DFT (r2SCAN) predicts that CaScIn2 in P4/mmm has a Sc 3d electron count per atom (filled states) of 1.9, an occupied Sc 3d band center relative to the Fermi level of -1.62 eV, an In 5s electron count per atom (filled states) of 1.4, an occupied In 5s band center relative to the Fermi level of -5.66 eV, an In 5p electron count per atom (filled states) of 2.6 and an occupied In 5p band center relative to the Fermi level of -2.16 eV.

r2SCAN+rVV10 gives AgScTe2 in P-4m2 a Te 5p electron count per atom (filled states) of 4.6 and a VBM-referenced center of mass of the occupied Te 5p partial DOS of -1.80 eV.

r2SCAN+rVV10 gives C8H7BF4O2Si in P-1 a H 1s electron count per atom (filled states) of 0.6, a VBM-referenced center of mass of the occupied H 1s partial DOS of -5.17 eV, a Si 3p electron count per atom (filled states) of 1.5, a VBM-referenced center of mass of the occupied Si 3p partial DOS of -4.24 eV, a B 2p electron count per atom (filled states) of 1.3 and a VBM-referenced center of mass of the occupied B 2p partial DOS of -5.01 eV.

DFT (r2SCAN) gives AuHfN in R-3m an Au 5d electron count per atom (filled states) of 9.7, an occupied Au 5d band center relative to the Fermi level of -3.91 eV, a Hf 5d electron count per atom (filled states) of 2.2, an occupied Hf 5d band center relative to the Fermi level of -4.11 eV, a N 2p electron count per atom (filled states) of 4.1 and an occupied N 2p band center relative to the Fermi level of -3.98 eV.